DFT results

Calculations on [NiCl$_3$(H$_2$O)$_3$]− in water (octahedral, spin multiplicity 3) with ωB97M-V/SMD//B3LYP-D4 with no outer waters yield a Ni partial atomic charge (IAO) of 1.28 e, an average IAO charge per Cl ligand of -0.80 e, a mean q$_{IAO}$ per H₂O ligand of 0.04 e, an IAO charge on the most positive H of 0.414 e and a spin density condensed to the nickel atom of 1.75.